According to r2SCAN meta-GGA, SrAu10Zn2 in P-1 has an a-axis lattice constant of 5.504 Å, a b-axis lattice constant of 6.952 Å and a cell parameter along the c axis of 7.457 Å.
According to DFT (PBEsol), a nitrogen-on-sulfur substitution (next to 3 Ge) in SnGe6S3Te4 in Cm (1/6 substitution) has an a-axis lattice constant of 7.104 Å, a b-axis lattice constant of 27.19 Å, a cell parameter along the c axis of 4.155 Å, a mean dopant–neighbour distance over the 3 closest atoms of 1.922 Å and a volume change per atom of -1.899 %.